{"compound": "monoclinic Ca2ScRuO6", "space_group": "C2/m, No. 12", "method": "PBEsol+DMFT", "largest lasting moment of a d shell in the paramagnet [μB]": 2.355, "largest instantaneous moment of a d shell [μB]": 2.667}
{"compound": "trigonal Nb2WS4Te2", "space_group": "P3m1, No. 156", "method": "PBEsol+DMFT", "largest lasting moment of a d shell in the paramagnet [μB]": 0.269, "largest instantaneous moment of a d shell [μB]": 1.693, "mass enhancement of the quasiparticles": 1.147}
{"compound": "CoNi", "space_group": "Pmma", "system": "at 10 GPa", "method": "PBEsol+DMFT", "largest lasting moment of a d shell in the paramagnet [μB]": 0.935, "largest instantaneous moment of a d shell [μB]": 1.636, "mass enhancement of the quasiparticles": 2.291}
{"compound": "hexagonal WMo2Se6", "space_group": "P-6m2, No. 187", "system": "-1.5% biaxial strain in the (0001) plane", "method": "PBEsol+DMFT", "largest lasting moment of a d shell in the paramagnet [μB]": 0.057, "largest instantaneous moment of a d shell [μB]": 1.744}
{"compound": "Co2Ga2S5", "space_group": "P63/mmc", "method": "PBEsol+DMFT", "largest lasting moment of a d shell in the paramagnet [μB]": 0.797, "largest instantaneous moment of a d shell [μB]": 1.526, "mass enhancement of the quasiparticles": 2.828}
{"compound": "tetragonal HfFePd6", "space_group": "P4/mmm, No. 123", "method": "PBEsol+DMFT", "largest lasting moment of a d shell in the paramagnet [μB]": 2.981, "largest instantaneous moment of a d shell [μB]": 3.083}
{"compound": "tetragonal ZrCoAs", "space_group": "P4/nmm, No. 129", "system": "on the lattice of ZrIrAs", "method": "PBEsol+DMFT", "largest lasting moment of a d shell in the paramagnet [μB]": 0.379, "largest instantaneous moment of a d shell [μB]": 1.517, "mass enhancement of the quasiparticles": 1.448}
{"compound": "Fe5Ge2", "space_group": "Ibam", "system": "-1% biaxial strain in the (001) plane", "method": "PBEsol+DMFT", "largest lasting moment of a d shell in the paramagnet [μB]": 2.059, "largest instantaneous moment of a d shell [μB]": 2.443}
{"compound": "tetragonal VO2", "space_group": "I4_1/a, No. 88", "system": "on the lattice of NbO2", "method": "PBEsol+DMFT", "largest lasting moment of a d shell in the paramagnet [μB]": 0.973, "largest instantaneous moment of a d shell [μB]": 1.571}
{"compound": "monoclinic Sc6Co3AsP2", "space_group": "C2, No. 5", "system": "at 7.5 GPa", "method": "PBEsol+DMFT", "largest lasting moment of a d shell in the paramagnet [μB]": 0.206, "largest instantaneous moment of a d shell [μB]": 1.413, "mass enhancement of the quasiparticles": 1.245}
{"compound": "hexagonal ZrVSi", "space_group": "P-62m, No. 189", "system": "on the lattice of ZrTiSi", "method": "PBEsol+DMFT", "largest lasting moment of a d shell in the paramagnet [μB]": 0.963, "largest instantaneous moment of a d shell [μB]": 2.143, "mass enhancement of the quasiparticles": 1.823}
{"compound": "Na2ScRuO6", "space_group": "P4/mmm", "system": "P4/mmm order with 67% unlike pairs", "method": "PBEsol+DMFT", "largest lasting moment of a d shell in the paramagnet [μB]": 0.501, "largest instantaneous moment of a d shell [μB]": 1.737, "mass enhancement of the quasiparticles": 1.277}
{"compound": "tetragonal NbSn", "space_group": "I4/mmm, No. 139", "system": "-0.8% uniaxial strain along [001]", "method": "PBEsol+DMFT", "largest lasting moment of a d shell in the paramagnet [μB]": 0.131, "largest instantaneous moment of a d shell [μB]": 1.730, "mass enhancement of the quasiparticles": 1.124}
{"compound": "corundum-type V2O3", "space_group": "R-3c, No. 167", "system": "+1% biaxial strain in the (11-20) plane", "method": "PBEsol+DMFT", "largest lasting moment of a d shell in the paramagnet [μB]": 1.610, "largest instantaneous moment of a d shell [μB]": 2.056, "mass enhancement of the quasiparticles": 4.779}
{"compound": "tetragonal PdTa2O6", "space_group": "P4_2/mnm, No. 136", "method": "PBEsol+DMFT", "largest lasting moment of a d shell in the paramagnet [μB]": 1.606, "largest instantaneous moment of a d shell [μB]": 1.718}
{"compound": "tetragonal Ag2CoSnS4", "space_group": "I-4, No. 82", "system": "+0.5% biaxial strain in the (001) plane", "method": "PBEsol+DMFT", "largest lasting moment of a d shell in the paramagnet [μB]": 2.777, "largest instantaneous moment of a d shell [μB]": 2.832}
{"compound": "VRu7", "space_group": "Fm-3m", "method": "PBEsol+DMFT", "largest lasting moment of a d shell in the paramagnet [μB]": 0.143, "largest instantaneous moment of a d shell [μB]": 1.837, "mass enhancement of the quasiparticles": 1.220}
{"compound": "trigonal Pb3HfMn2O9", "space_group": "P-3m1, No. 164", "method": "PBEsol+DMFT", "largest lasting moment of a d shell in the paramagnet [μB]": 2.910, "largest instantaneous moment of a d shell [μB]": 3.109}
{"compound": "orthorhombic Cr2Co3Ir3", "space_group": "Fmmm, No. 69", "system": "+2.25% uniaxial strain along [100]", "method": "PBEsol+DMFT", "largest lasting moment of a d shell in the paramagnet [μB]": 0.935, "largest instantaneous moment of a d shell [μB]": 2.250, "mass enhancement of the quasiparticles": 1.726}
{"compound": "rhombohedral BaIrRh2In4", "space_group": "R-3m, No. 166", "method": "PBEsol+DMFT", "largest lasting moment of a d shell in the paramagnet [μB]": 0.061, "largest instantaneous moment of a d shell [μB]": 1.139, "mass enhancement of the quasiparticles": 1.059}
{"compound": "tetragonal Co2Pt4AuCu", "space_group": "P4mm, No. 99", "system": "-1.5% biaxial strain in the (110) plane", "method": "PBEsol+DMFT", "largest lasting moment of a d shell in the paramagnet [μB]": 1.418, "largest instantaneous moment of a d shell [μB]": 1.834, "mass enhancement of the quasiparticles": 2.616}
{"compound": "tetragonal Mn2CoAl3", "space_group": "P4/mmm, No. 123", "system": "-3% biaxial strain in the (001) plane", "method": "PBEsol+DMFT", "largest lasting moment of a d shell in the paramagnet [μB]": 2.246, "largest instantaneous moment of a d shell [μB]": 2.752}
{"compound": "tetragonal Mn5FeCo4", "space_group": "P4/mmm, No. 123", "method": "PBEsol+DMFT", "largest lasting moment of a d shell in the paramagnet [μB]": 3.120, "largest instantaneous moment of a d shell [μB]": 3.380}
{"compound": "VWB4", "space_group": "Pmmm", "method": "PBEsol+DMFT", "largest lasting moment of a d shell in the paramagnet [μB]": 0.255, "largest instantaneous moment of a d shell [μB]": 1.810, "mass enhancement of the quasiparticles": 1.175}